Calculated properties

1. CoAgAl2 [I-4m2]: HSE06 hybrid DFT density of states within about 0.4 eV of the Fermi level 0.259 states/eV per atom
2. Y8C4Bi [C2/m]: PET-OMat-S (machine-learned potential) formation energy -0.40 eV per atom
3. tetragonal Ag₂BeI₄ [I4̄2m, No. 121]: DFT (PBEsol) elastic constant C13 17.00 GPa, elastic constant C33 27.19 GPa, elastic constant C44 11.22 GPa, Poisson's ratio (Hill average) 0.326, longitudinal speed of sound in a polycrystal 2.288 km/s, transverse speed of sound in a polycrystal 1.163 km/s
4. MnCu2Zn6 [C2/m]: r2SCAN meta-GGA (remark: not the ground state) longitudinal speed of sound in a polycrystal 4.392 km/s, transverse speed of sound in a polycrystal 2.054 km/s, elastic Debye temperature 290.1 K
5. triclinic In₆P₂As₃Sb [P1, No. 1], neutral antisite Sb on the As sublattice (site 1 of 3), supercell of 24 atoms: PBEsol0 calculated widest gap near the Fermi level 0.868 eV, calculated gap between filled and empty levels 0.868 eV
6. (112̄0) rhombohedral AgAuPt₂Sc₄ surface [R3̄m, No. 166], 4.7-Å-thick slab: DFT (PBEsol) work function 3.56 eV
7. (001) orthorhombic Zn₈Ag₂Ir surface [Immm, No. 71], 5.7-Å-thick slab: HSE06 hybrid DFT (remark: doubtful: it includes the strain energy of another functional's geometry) surface energy 0.89 J/m²
8. Ga3Al2BAs6 [P3m1], neutral As vacancy (site 2 of 6), 48-atom cell, from the pure elements: DFT-LDA (remark: doubtful: it includes the strain energy of another functional's geometry) formation energy 3.73 eV
9. rhombohedral BiAgLi₂Cl₆ [R3, No. 146], neutral antisite Bi on the Li sublattice (site 2 of 2), supercell of 30 atoms: vdW-DF-cx calculated widest gap near the Fermi level 2.021 eV, calculated gap between filled and empty levels 2.021 eV
10. cubic Ga₃FeSc [Pm3̄m, No. 221]: r2SCAN meta-GGA density of states within about 0.4 eV of the Fermi level 0.482 states/eV per atom, spin polarisation near the Fermi level -23.82 %, largest spin moment on one atom 1.276 μB
11. La3Pd2NiSn3 [P31m]: r2SCAN meta-GGA density of states within about 0.4 eV of the Fermi level 0.367 states/eV per atom
12. orthorhombic PtCo₅Mn₆ [Immm, No. 71], neutral vacancy on the Mn sublattice (next to 7 Co, 6 Mn and 1 Pt), 24-atom cell, chemical potentials of the pure elements: DFT (PBEsol) formation energy 2.36 eV
13. rhombohedral Si₄C₃Sn [R3m, No. 160]: GFN1-xTB (tight binding) density of states within about 0.4 eV of the Fermi level 0.116 states/eV per atom
14. MoRu3Ge4 [R3]: r2SCAN meta-GGA lattice constant a 6.910 Å, lattice constant c 8.452 Å, density 9.831 g/cm³, mean distance to the nearest neighbour 2.451 Å, mean distance from Mo to its 13 nearest neighbours 2.794 Å
15. Ti3Cu3O [Fd-3m], Fe substituting for Cu (6-fold site), 1 in 12: DFT (PBEsol) substitution energy 0.23 eV
16. La2Cu3Ga4Al [P-4m2]: DFT (PBEsol) density of states within about 0.4 eV of the Fermi level 0.485 states/eV per atom
17. tetragonal SnGaZn₂Pd₄ [P4/mmm, No. 123]: OFR2 density of states within about 0.4 eV of the Fermi level 0.393 states/eV per atom
18. hexagonal Y₃Ca [P6̄m2, No. 187], Zr atom occupying an Y lattice site (next to 12 Y), substituted fraction x = 1/27: DFT (PBEsol) substitution energy 0.30 eV
19. orthorhombic GaAuSe₂ [Pna2₁, No. 33]: DFT (PBEsol) volume 24.2 Å³ per atom
20. tetragonal Bi₃Ca₄Ba₂F₂ [I4/mmm, No. 139], neutral vacancy on the Bi sublattice (9-fold site), 33-atom cell, chemical potentials of the pure elements: DFT (PBEsol) formation energy 3.69 eV
21. V2TiMoO8 [Immm]: CHGNet 0.3.0 (machine-learned potential) lowest optical phonon at the zone centre (negative if imaginary) 40.78 cm⁻¹
22. (112̄0) rhombohedral Cu₂RhBa surface [R3m, No. 160], 8.6-Å-thick slab: HSE06 hybrid DFT density of states within about 0.2 eV of the Fermi level 0.372 states/eV per atom
23. orthorhombic ZrHf₂CN₂ [Immm, No. 71]: optPBE-vdW (remark: doubtful: it includes the strain energy of another functional's geometry) formation energy -1.66 eV per atom
24. (101) tetragonal Sn₂Ni₄Ca surface [I4/mcm, No. 140], 5.4-Å-thick slab: r2SCAN meta-GGA mean distance to the nearest neighbour 2.471 Å, distance between the film's outermost nuclei 4.552 Å, shortest distance between two atoms 2.330 Å